NbTaTe₈ (#89); PBE (remark: doubtful: the cell and its end members may not have kept one structure); ΔH_mix relative to NbTe₄ (P4/mcc) and TaTe₄ (P4/mcc) -1.303 meV atom⁻¹